First-principles data

[LAK on r2SCAN+rVV10 geometries] Sb-doped 2H-MoS2 (P63/mmc) with 2.08% of S sites substituted (7.7×10²⁰ cm⁻³), bulk layered compound, periodic impurities in the neutral charge state, lattice vectors from r2SCAN+rVV10 before doping, SOC off (remark: not checked against measurements): ΔE_V on doping (host-core aligned) = 0.089 eV, retained spectral weight at the valence band maximum (VBM) = 95 %, Sb character at the top of the valence band = 3.0 %, host-core-aligned shift of the conduction band minimum (CBM) with doping = 0.005 eV, spectral weight P_Km(k) of the conduction band edge state = 96 %, atom-projected weight of Sb at the conduction band edge E_C = 0.6 %
[HSE06 on r2SCAN geometries] ZnTe (F-43m) with a substitutional indium concentration of 1.1×10²¹ cm⁻³ (6.25% of the zinc sublattice), periodic impurity array (q = 0), undoped r2SCAN+rVV10 latt. params., w/o SOC (remark: not checked against measurements; its carriers are neither clearly free nor bound): ΔE_V on doping (host-core aligned) = 0.007 eV, retained spectral weight at the valence band maximum (VBM) = 98 %, In character at the top of the valence band = 0.8 %
[DFT (r2SCAN)] α-phase Ga2O3 (space group R-3c) with 3.12% of the Ga atoms replaced by Hf (1.3×10²¹ cm⁻³), neutral dopants in a periodic supercell, undoped r2SCAN lattice parameters, without SOC (remark: not checked against measurements): ΔE_V on doping (host-core aligned) = -0.062 eV, retained spectral weight at the valence band maximum (VBM) = 96 %, Hf character at the top of the valence band = 0.1 %, host-core-aligned shift of the conduction band minimum (CBM) with doping = 0.047 eV, spectral weight P_Km(k) of the conduction band edge state = 98 %, atom-projected weight of Hf at the conduction band edge E_C = 0.6 %
[TASK on r2SCAN geometries] MgZnO2(Pmc21):Sb_Mg 12.5%, 2.6×10²¹ cm⁻³, chemically ordered alloy, neutral supercell dopants, host r2SCAN lattice constants, m site symmetry, SOC neglected (remark: not checked against measurements; the host is distorted throughout the cell; another form is close in energy, and other methods may prefer it): ΔE_V on doping (host-core aligned) = -0.037 eV, retained spectral weight at the valence band maximum (VBM) = 78 %, Sb character at the top of the valence band = 0.2 %, VBM exchange splitting ΔE_ex (minority − majority) = 0.035 eV